Calculated properties

crystal & system & theory & remark & result \\
\hline
pristine (111) facet of Pt & ordered monolayer of the alcohol C8H18O (R-OH → RO* + ½ H2, R = octyl), grafting density 3.75 molecules/nm², 1 per simulation cell & BEEF-vdW on rev-vdW-DF2 geometries & this kind of calculation missed its lab check; such changes were mostly too negative & overlayer-induced change in work function ΔW -0.91 eV \\
bare Rh(111) & ordered monolayer of the carboxylic acid C12H25NO2 (R-COOH → RCOO* + ½ H2, R = 11-aminoundecyl), 5.36 molecules per nm², 1 per cell & r2SCAN+rVV10 on rev-vdW-DF2 geometries & this kind of calculation missed its lab check; such changes were mostly too negative & overlayer-induced change in work function ΔW -2.11 eV \\
pristine (110) facet of Cu & ordered monolayer of the phosphonic acid C18H39O3P (R-PO(OH)2 → RPO3H* + ½ H2, R = octadecyl), grafting density 3.19 molecules/nm², 2 per simulation cell & BEEF-vdW on rev-vdW-DF2 geometries & this kind of calculation missed its lab check; such changes were mostly too negative; a thicker slab binds a little more weakly & overlayer-induced change in work function ΔW -0.91 eV \\
hydroxylated rutile SnO2(110), with 4.7 terminal OH and 4.7 bridging OH per nm² & ordered monolayer of the aminosilane C14H16F17NSi (O-H* + R-SiMe2(NMe2) → O-SiMe2R* + HNMe2, R = 1H,1H,2H,2H-perfluorodecyl), 3.11 molecules per nm², 2 per cell & r2SCAN+rVV10 on rev-vdW-DF2 geometries & this kind of calculation missed its lab check; sensitive to the slab's thickness; such changes were mostly too negative & vacuum level shift ΔE_vac on coating, excluding band bending 0.98 eV \\
pristine (111) facet of Ag & ordered monolayer of the alcohol C12H26O (R-OH → RO* + ½ H2, R = dodecyl), grafting density 5.56 molecules/nm², 2 per simulation cell & rev-vdW-DF2 & this kind of calculation missed its lab check; such changes were mostly too negative & overlayer-induced change in work function ΔW -0.76 eV \\
pristine (110) facet of Ta & ordered monolayer of the phosphonic acid C6H6F9O3P (R-PO(OH)2 → RPO3H* + ½ H2, R = 1H,1H,2H,2H-perfluorohexyl), grafting density 3.72 molecules/nm², 2 per simulation cell & BEEF-vdW on rev-vdW-DF2 geometries & this kind of calculation missed its lab check; such changes were mostly too negative & overlayer-induced change in work function ΔW -0.29 eV \\
pristine α-Al₂O₃(1-102) & ordered monolayer of the phosphonic acid C10H6F17O3P (R-PO(OH)2 → RPO3H* + H*, R = 1H,1H,2H,2H-perfluorodecyl, H* on a surface anion), grafting density 2.05 molecules/nm², 1 per simulation cell & rev-vdW-DF2 & this kind of calculation missed its lab check; such changes were mostly too negative & vacuum level shift ΔE_vac on coating, excluding band bending 0.60 eV \\
uncovered (110) surface of GeO₂ with the rutile structure & ordered monolayer of the amine C10H6F17N (R-NH2 → RNH2*, R = 1H,1H,2H,2H-perfluorodecyl), grafting density 3.74 molecules/nm², 2 per simulation cell & rev-vdW-DF2 & this kind of calculation missed its lab check; sensitive to the slab's thickness; such changes were mostly too negative & vacuum level shift ΔE_vac on coating, excluding band bending -1.88 eV \\
unmodified ZrO₂(-111) in the monoclinic phase & ordered monolayer of the carboxylic acid C12H24O3 (R-COOH → RCOO* + H*, R = 11-hydroxyundecyl, H* on a surface anion), grafting density 4.51 molecules/nm², 2 per simulation cell & optB88-vdW on rev-vdW-DF2 geometries & this kind of calculation missed its lab check; such changes were mostly too negative & vacuum level shift ΔE_vac on coating, excluding band bending -1.26 eV \\
bare hexagonal La2O3(0001) & ordered monolayer of the carboxylic acid C19H38O2 (R-COOH → RCOO* + H*, R = octadecyl, H* on a surface anion), 4.99 molecules per nm², 2 per cell & optB88-vdW on rev-vdW-DF2 geometries & this kind of calculation missed its lab check; such changes were mostly too negative; includes a rearrangement of the surface & vacuum level shift ΔE_vac on coating, excluding band bending -0.37 eV \\
bare tetragonal SrTiO3(001), TiO2-ended & ordered monolayer of the carboxylic acid C7H6O2 (R-COOH → RCOO* + H*, R = phenyl, H* on a surface anion), grafting density 2.2 molecules/nm², 2 per simulation cell & r2SCAN+rVV10 on rev-vdW-DF2 geometries & this kind of calculation missed its lab check; such changes were mostly too negative & vacuum level shift ΔE_vac on coating, excluding band bending -1.14 eV \\
uncovered (110) surface of TiO₂ with the rutile structure & ordered monolayer of the sulfonic acid C8H18O3S (R-SO3H → RSO3* + H*, R = octyl, H* on a surface anion), grafting density 3.49 molecules/nm², 2 per simulation cell & rev-vdW-DF2 & this kind of calculation missed its lab check; sensitive to the slab's thickness; such changes were mostly too negative & vacuum level shift ΔE_vac on coating, excluding band bending -0.59 eV \\
pristine (0001) facet of Ru & ordered monolayer of the phosphonic acid C12H11O3P (R-PO(OH)2 → RPO3H* + ½ H2, R = biphenyl-4-yl), grafting density 3.97 molecules/nm², 2 per simulation cell & rev-vdW-DF2 & this kind of calculation missed its lab check; such changes were mostly too negative & overlayer-induced change in work function ΔW -2.44 eV \\